PBEsol run on Ni1 Pd1 Si4 (space group P4/mmm) (remark: doubtful: the cell and its end members may not have kept one structure) finished: ΔH_mix relative to NiSi2 (Fm-3m) and PdSi2 (Fm-3m) = 13.41 meV/atom
HSEsol run on Ni3 Pd1 Si8 (space group Pm-3m) (remark: doubtful: it includes the strain energy of another functional's geometry) finished: ΔH_mix relative to NiSi2 (Fm-3m) and PdSi2 (Fm-3m) = 16.11 meV/atom